Q: What does rev-vdW-DF2 give for Ta in place of one Mo atom 4.1 Å below the Si-terminated Mo3Si(110) surface (remark: this method missed its lab check on pure metals)?
A: The E_f(Ta_Mo) with respect to solid Ta and Mo is -0.17 eV.

Task: estimate the r²SCAN-D4//PBE0-D3(BJ) result for the gas-phase reaction AsMe2Et → AsMe2 + Et.
Answer: bond dissociation enthalpy, ΔH_298 235.4 kJ/mol

Task: estimate the PBEsol ΔSCF on r²SCAN+rVV10 geometries result for a C atom (in C5H5; bonded to H and 2 C, and to Mo of the surface) of the adsorbed product of the step RuCp2 → Ru(C5H5)* + C5H5* on clean Mo(110) (adsorbed at an areal density of 0.89/nm²) (remark: not checked against measurements; the product may have lower forms).
Answer: C 1s core-electron binding energy shift (ΔCEBE) from C attached to H, 2 C and Ru in an isolated RuCp2 molecule after adding the work function of the surface without adsorbate -1.32 eV

Q: What does ωB97M-V/SMD//B3LYP-D4 give for the aqueous cleavage of the Si-O bond of SiF3-OAs(OH)2 (a cluster model of arsenic-doped oxide) by acid hydrolysis with H3O⁺ (3 additional explicit water molecules, 1 M etchant, associative mechanism) (remark: this method missed its lab check; the change with temperature is unreliable; probably too high, as the hydronium must stay beside the bond)?
A: The ΔG‡(80 °C, largest rise from reactants or any earlier minimum) is 72.2 kJ/mol, the log10 of the per-bond transition state theory rate in s⁻¹ at 80 °C in 1 M etchant is 2.2, the ΔG‡(160 °C, largest rise from reactants or any earlier minimum) is 91.3 kJ/mol and the log10 of the per-bond transition state theory rate in s⁻¹ at 160 °C in 1 M etchant is 1.9.

Q: What does r²SCAN ΔSCF on r²SCAN+rVV10 geometries give for a Si atom (in Cl3Si; bonded to 3 Cl, and to Cu of the surface) of reacted SiCl4 (split into Cl3Si (on Cu) and Cl (on Cu)) on clean Cu(111) (adsorbed at an areal density of 1.14/nm²) (remark: not checked against measurements; other products may be lower)?
A: The Si 2p3/2 binding energy shift relative to Si bonded to 4 Cl in gas-phase SiCl4, with the work function of the adsorbate-free surface added is -3.88 eV, the initial-state component of the Si 2p3/2 XPS chemical shift with respect to Si coordinated by 4 Cl in gaseous SiCl4, after addition of the adsorbate-free substrate's work function is -1.05 eV and the final-state (FS) term of the Si 2p3/2 CLS (ref. Si bound to 4 Cl in SiCl4 gas, adsorbate-free surface WF added) is -2.83 eV.

Task: estimate the DFT-r2SCAN result for C (space group Fd-3m) (under a constant hydrostatic pressure of 4 GPa, in shear on (111) along [11-2], other stresses relaxed, stress and strain counted from the hydrostatic state) (remark: on a coarse k-mesh that may miss the band edges).
Answer: Eg at the highest stress reached with r2SCAN 0.00 eV

Task: estimate the ωB97M-V//ωB97X-D3(BJ) result for gaseous W(PH3) (name: (phosphine)tungsten) (remark: a ground state's spin is unsure; the neutral has a lower form).
Answer: ΔE_relax (cation, neutral geometry → cation geometry) -0.03 eV and energy change on anion relaxation after vertical electron attachment (with structural rearrangement) -1.58 eV

Q: What does r²SCAN with HSE06 band edges give for a Pd_Al center in wurtzite aluminum nitride (remark: such peaks were too low in GaN)?
A: The photoluminescence peak energy for radiative recombination of a conduction-band electron with the defect in charge state 0 is 2.27 eV.

Q: What does DFT-r2SCAN give for As on Si's site in beta-Si3N4 (space group P63/m) (net spin 0 μB at charge -1 and 1 μB at charge -2) (remark: it has rearranged away from the named sites; one charge is never the lowest (negative U))?
A: The ΔQ (-1/-2) is 3.27 amu^½ Å and the maximum atomic displacement between charge states -1 and -2 is 0.34 Å.

Task: estimate the r²SCAN ΔSCF on r²SCAN+rVV10 geometries result for an N atom (in H3N2; bonded to 2 H and N, and to Rh of the surface) of the adsorbed product of the step N2H4 → NHNH2* + H* (N2H4 dissociates at a bond to H) on clean Rh(111) (adsorbed at an areal density of 1.01/nm²) (remark: not checked against measurements; the product may have lower forms).
Answer: vacuum-referenced N 1s binding-energy shift (work function of the adsorbate-free surface added) vs. gas-phase N2H4 (N bonded to 2 H and N) -0.30 eV, nitrogen 1s binding energy shift excluding final-state relaxation (measured from N with 2 H and one N as bonded neighbours in N2H4 vapour, aligned to the vacuum level by adding the adsorbate-free work function) 3.45 eV and ΔBE_final-state(N 1s) relative to N bonded to 2 H and N in N2H4(g) after adding Φ of the adsorbate-free surface -3.75 eV

Q: What does r²SCAN on r²SCAN+rVV10 geometries give for the reaction Si-C + HCl → Si-Cl + H-C of one molecule with one Si-C bond in Si32C16O48H32 supercell representing OSG (SiCOH) with one CH2 bridge per three oxygen bridges (one bond chosen for a low TS, 1.87 Å long, coordination 2 O + 2 C at the attacked Si and 2 H + 2 Si at the leaving C, angles to the bond at that C 109°, 110°, 111°) (remark: not checked against measurements; the glass is a bond-switching model)?
A: The initial-state energy (molecule next to the bond) referenced to the free gas and the bare glass is -0.27 eV.

Q: What does r²SCAN+rVV10 give for an O atom (bonded to N, and to Hf of the surface) of intact adsorbed N2O on HfO2(-111) (monoclinic, hydroxylated, 2.3 terminal OH nm⁻² + 2.3 bridging OH nm⁻²) (adsorbed at an areal density of 0.76/nm²)?
A: The internuclear distance of the oxygen-nitrogen bond is 1.19 Å, the adsorbate–substrate bond distance d(O–Hf) is 2.50 Å and the height h above the top non-H atom of the adsorbate-free slab is 0.6 Å.

Q: What does scalar-relativistic ωB97M-V give for the nitrogen–sodium neutral-atom pair in isolation (energies in the center-of-mass system, collision at zero impact parameter, lowest state found) (remark: not checked against measurements)?
A: The distance of closest approach r0 at E = 1 eV is 1.609 Å, the distance of closest approach r0 at E = 3 eV is 1.469 Å, the distance of closest approach r0 at E = 10 eV is 1.181 Å, the distance of closest approach r0 at E = 30 eV is 0.892 Å, the distance of closest approach r0 at E = 100 eV is 0.639 Å and the distance of closest approach r0 at E = 300 eV is 0.4517 Å.

Task: estimate the harmonic transition-state theory on RPBE//rev-vdW-DF2 result for the reaction acac* → CH3C(O)CC(CH3)O* + H* on Ru/Si-terminated CsCl-type RuSi(110) (acac: acetylacetonate).
Answer: log₁₀ of the forward rate constant kf (s⁻¹) at 200 °C 10.2, log₁₀ of the forward rate constant kf (s⁻¹) at 300 °C 10.8, log₁₀ of the forward rate constant kf (s⁻¹) at 400 °C 11.2 and base-10 logarithm of the per-site reverse rate constant in s⁻¹ at 300 °C and unit coverages 7.0

Task: estimate the PBE0-D3(BJ)//ωB97X-D3(BJ) result for the reactant complex of the gas-phase reaction Ru(cyclo[CHCHCHCHN])(EtCp) + Si(OH)4 → Ru(cyclo[CHCHCHCHN])(OSi(OH)3) + EtCpH (singlet; second reactant: a molecular model of a silanol, in a model with no Si-H; surface modeled: silica; EtCpH: 1-ethylcyclopentadiene) (remark: not checked against measurements).
Answer: enthalpy relative to the separated reactants at 298 K -53.7 kJ/mol

Task: estimate the r²SCAN+rVV10 result for one Xe atom in phosphosilicate glass with one P to eight Si (modelled as Si32P4O74) (at one cell's lowest site, centred 3 Å from the nearest atom of the undisturbed glass, closest contact Xe to O 3.25 Å, at rest) (remark: the glass is a bond-switching model; bonds of the glass change; counted from a lower form of the glass).
Answer: guest harm. vib. freq. (highest, glass fixed) 80 1/cm, rigid-host harmonic frequency ω of guest mode 2 (in descending order of frequency) 70 1/cm and harmonic vibrational frequency of the guest's 3rd highest mode with the glass atoms frozen 40 1/cm